## Sr$_{2}$PdAg$_{2}$ (C2/m, no. 12)
DFT (r2SCAN) results
plasma frequency: 3.46 eV
rms Fermi velocity: 5.60 ×10⁵ m/s
resistivity times mean free path: 24.8 ×10⁻¹⁶ Ω m²
lowest plasma frequency: 3.08 eV
highest plasma frequency: 4.04 eV
resistivity times mean free path along best axis: 19.6 ×10⁻¹⁶ Ω m²

## AgRuF6 (R-3)
DFT (r2SCAN) results
electron density of states mass: 6.3 m_e
effective density of conduction states at 300 K: 3.9e+20 per cm³
distance to the next conduction band of its spin: 0.06 eV
hole mass: 43 m_e
hole density of states mass: 25 m_e
effective density of valence states at 300 K: 3.2e+21 per cm³